First-principles data

r2SCAN+U gives SrCrTeO6 in C2 a net magnetization of 0.00 Bohr magnetons per atom.